{"formula": "intermetallic La3Rh3Bi4", "sg": "I-43d", "xc": "r2SCAN+rVV10", "electrons per atom (filled shells, La 5d)": 2.1, "band centre from the Fermi level (filled shells, La 5d) [eV]": -2.23, "electrons per atom (filled shells, La 4f)": 0.2, "band centre from the Fermi level (filled shells, La 4f) [eV]": -1.66, "electrons per atom (filled shells, Rh 4d)": 8.4, "band centre from the Fermi level (filled shells, Rh 4d) [eV]": -2.17}
{"formula": "FePt6In", "sg": "P4/mmm", "xc": "DFT-r2SCAN", "sizes of spin moments (with spin-orbit coupling, Fe) [μB]": 3.62}
{"formula": "intermetallic Ni5Al", "sg": "C2/m", "xc": "DFT-r2SCAN", "magnetic moment [μB/atom]": 0.36}
{"formula": "intermetallic Sc6Rh5", "sg": "Immm", "xc": "DFT-r2SCAN", "colour CIELAB (L*)": 71, "colour CIELAB (a*)": 5, "colour CIELAB (b*)": 8, "colour CIELAB (C*)": 9}
{"formula": "Ca3Sc2HfAs6 (calcium scandium hafnium arsenide)", "sg": "C2/m", "xc": "DFT-r2SCAN", "states at the Fermi level [per eV per atom]": 0.35}
{"formula": "intermetallic La2Pt15Au2", "sg": "R-3m", "xc": "DFT-r2SCAN", "volume [Å³/atom]": 17.7}
{"formula": "La2PtO2 (lanthanum platinum oxide)", "sg": "I4/mmm", "xc": "DFT-r2SCAN", "electron effective mass [m_e]": 0.58}
{"formula": "Rb3Co2PaO6 (rubidium cobalt protactinium oxide)", "sg": "C2/m", "xc": "r2SCAN+U shifted to the HSE06 gap", "refractive index at 589 nm (perpendicular to the ab plane)": 1.90, "refractive index at 589 nm (along b)": 1.99, "refractive index at 589 nm (along a)": 1.99}